At the r²SCAN level, purple gold (AuAl$_2$) (+3% shear deformation between [001] and [110]) shows a mean distance to the nearest neighbour of 2.589 Å, a shortest distance from Au to its first shell of neighbours of 2.589 Å and a longest distance from Au to its first shell of neighbours of 2.613 Å. At the r2SCAN+D3(BJ) level, Pd$_3$Sb$_2$S$_8$ in P$\bar{3}$m1, #164 (keeping the Pd$_3$V$_2$S$_8$ lattice) shows a mean distance to the nearest neighbour of 2.336 Å and a mean distance from the Sb site to its 4 nearest neighbours of 2.357 Å. According to r²SCAN, Hg$_4$SnS$_5$ in R$\bar{3}$m, #166 (keeping the Pb$_4$SnS$_5$ lattice) has a mean distance to the nearest neighbour of 2.733 Å and a mean distance from the Hg site to its 6 nearest neighbours of 3.060 Å. According to GGA-PBEsol, VMo$_2$O$_8$ in C2/m, #12 (keeping the TaMo$_2$O$_8$ lattice) has a mean distance to the nearest neighbour of 1.797 Å and a mean distance from the V site to its 6 nearest neighbours of 1.916 Å. According to r²SCAN, CuAl$_6$ in I4/mmm, #139 ((001)-plane biaxial strain: -2.25%, cell clamped out of plane) has a mean distance to the nearest neighbour of 2.669 Å, a shortest distance from Cu to its first shell of neighbours of 2.563 Å and a longest distance from Cu to its first shell of neighbours of 2.748 Å. At the r²SCAN level, CaNbVO$_6$ in Cm, #8 (+4.5% shear deformation between [010] and [100]) shows a mean distance to the nearest neighbour of 1.853 Å, a shortest distance from Ca to its first shell of neighbours of 2.315 Å and a longest distance from Ca to its first shell of neighbours of 2.412 Å. At the r²SCAN level, In$_7$P$_3$As$_3$Sb in Imm2, #44 (+2.25% shear deformation between [100] and [001]) shows a mean distance to the nearest neighbour of 2.609 Å, a shortest distance from As to its first shell of neighbours of 2.629 Å and a longest distance from As to its first shell of neighbours of 2.652 Å. At the GGA-PBEsol level, SrCuSb in P4/nmm, #129 (keeping the SrCuBi lattice) shows a mean distance to the nearest neighbour of 2.902 Å and a mean distance from the Sb site to its 4 nearest neighbours of 2.764 Å. According to GGA-PBEsol, Sr$_3$PbO$_4$ in Pm$\bar{3}$m, #221 (keeping the Sr$_3$CaO$_4$ lattice) has a mean distance to the nearest neighbour of 2.529 Å and a mean distance from the Pb site to its 6 nearest neighbours of 2.529 Å. At the rVV10 level, ErSeI in Pmmn (+1% biaxial strain in the (001) plane, other dimensions held) (remark: not the ground state) shows a mean distance to the nearest neighbour of 2.934 Å, a shortest distance from I to its first shell of neighbours of 3.051 Å and a longest distance from I to its first shell of neighbours of 3.051 Å. At the r²SCAN level, a nanosheet of ordered HfSe$_{0.75}$Te$_{1.25}$ (both in-plane lattice constants changed by +1.5%) shows a mean distance to the nearest neighbour of 2.768 Å, a height between the outermost atoms of 3.582 Å, a shortest distance from Se to its first shell of neighbours of 2.671 Å and a longest distance from Se to its first shell of neighbours of 2.688 Å. At the GGA-PBEsol level, TaTiMn$_4$B$_2$ in Amm2, #38 ([100] axis strained by +2.4%, remaining dimensions unchanged) shows a mean distance to the nearest neighbour of 2.171 Å, a shortest distance from B to its first shell of neighbours of 2.100 Å and a longest distance from B to its first shell of neighbours of 2.507 Å. At the GGA-PBEsol level, Ni$_3$GaVSe$_8$ in R3m, #160 (keeping the Mn$_3$GaVSe$_8$ lattice) shows a mean distance to the nearest neighbour of 2.367 Å and a mean distance from the Ni site to its 6 nearest neighbours of 2.435 Å. At the GGA-PBEsol level, CrCo$_7$ in P4/mmm, #123 ((001)-plane biaxial strain: +3%, cell clamped out of plane) (remark: doubtful) shows a mean distance to the nearest neighbour of 2.480 Å, a shortest distance from Co to its first shell of neighbours of 2.480 Å and a longest distance from Co to its first shell of neighbours of 2.524 Å. According to r²SCAN, Hf$_2$TiW$_3$C$_2$ in P3m1, #156 ((0001)-plane biaxial strain: +2.25%, cell clamped out of plane) has a mean distance to the nearest neighbour of 2.381 Å, a shortest distance from W to its first shell of neighbours of 2.145 Å and a longest distance from W to its first shell of neighbours of 2.158 Å. According to r²SCAN, ZrNbO4 in R-3m (+2% uniaxial strain along [0001], other dimensions held) has a mean distance to the nearest neighbour of 2.182 Å, a shortest distance from O to its first shell of neighbours of 2.175 Å and a longest distance from O to its first shell of neighbours of 2.535 Å.